- polar orthorhombic (Pca21) Hf0.5Zr0.5O2 with Ho on 6.25% of the cation sites and compensating vacancies on 1.56% of the O sites, stress-free, one quasi-random Hf15Zr15Ho2O63 cell, uniform polarization reversal with the polar and spacer layers swapping roles: HSE06 on r2SCAN+rVV10 geometries (remark: 4f levels left out) calculated band gap (at the transition state) 5.21 eV
- ZrO₂ in the antipolar Pbca structure, dual-substituted on the cation sublattice with 3.12% Ba and 3.12% Mo, 0 GPa, Zr₃₀BaMoO₆₄ quasirandom supercell, single configuration: HSE06 on r2SCAN+rVV10 geometries (remark: not checked against measurements) calculated band gap (counting any defect levels) 2.80 eV
- antipolar orthorhombic (Pbca) HfO2 with Sn on 6.25% of the cation sites, clamped to the polar phase's (001) plane at +2% biaxial strain, in its own lowest orientation, one quasi-random Hf30Sn2O64 cell: HSE06 on r2SCAN+rVV10 geometries (remark: not checked against measurements) calculated band gap (counting any defect levels) 5.50 eV
- two-layer HfSSe on HfSe₂ heterostructure in the AbC AcB stacking, with Se-Hf-S sequence from the bottom in the top layer, site letters run upward, cations lowercase and anions uppercase, layers constrained to equal in-plane lattice constants: DFT (LDA) (remark: not checked against measurements; rough, as the gap is nearly or fully closed) calculated band gap 0.09 eV
- polar orthorhombic (Pca21) HfO2 with La on 6.25% of the cation sites, compensating vacancies on 1.56% of the O sites and uncompensated vacancies on 3.12% of the O sites, stress-free, one quasi-random Hf30La2O61 cell: r2SCAN+rVV10 (remark: not checked against measurements) calculated band gap (counting any defect levels) 0.67 eV
- non-polar orthorhombic (Pbcn) HfO2 with Sr on 3.12% of the cation sites and W on 3.12% of the cation sites, stress-free, one quasi-random Hf30SrWO64 cell: r2SCAN+rVV10 (remark: not checked against measurements) calculated band gap (counting any defect levels) 3.40 eV
- P42/nmc-phase Hf₀.₅Zr₀.₅O₂ with 6.25% La and 6.25% Gd cation substitution, compensated by vacancies on 3.12% of the O sites, 0 GPa, Hf₁₄Zr₁₄La₂Gd₂O₆₂ quasirandom supercell, single configuration: HSE06 on r2SCAN+rVV10 geometries (remark: not checked against measurements; 4f levels left out) calculated band gap (counting any defect levels) 5.60 eV
- GdScO₃ with the perovskite structure, film orientation: (111), biaxial strain: +2%, SG: P21/c: DD-PBE0 on r2SCAN+rVV10 geometries (remark: not checked against measurements; 4f levels left out) calculated band gap 6.65 eV